Simulation summary

Crystal; Space group; Method; Computed VBM–CBM gap [eV]
AlSbO3; R-3, No. 148; HSE06; 3.87
chromium zirconium telluride Cr2ZrTe4; P21/m, No. 11; r2SCAN+rVV10; 0.00
La6MoO12; R-3; HSE06; 3.72
K3VO8; I-42m, No. 121; HSE06; 3.06